Simulation summary

ωB97M-V//r2SCAN+rVV10 predicts that the reaction Al* + PMe3(g) → Al(PMe3)* at a top Al atom (originally bonded to 6 F) on α-AlF3(01-12) at its sixfold site (1.92 nm² cell) (remark: not checked against measurements; a state may be metastable) has a reaction energy of ligand uptake of -1.73 eV.
ωB97X-D3(BJ) gives gaseous PtH(CH3O)(acac)2 (acac: acetylacetonate) a permanent dipole moment of 3.57 D.